Calculated properties

low quartz (silicon dioxide), (Li_i + Ge_Si) complex, charge +1, atom: Li with 4 O at 1.93 to 1.98 Å and 2 Si at 2.56 to 2.59 Å, part of the defect
functional: PBEsol ΔSCF on r2SCAN geometries
remark: such values missed their lab check, which had only other elements
ΔEB(Li 1s) relative to Li_i (q = +1): -0.13 eV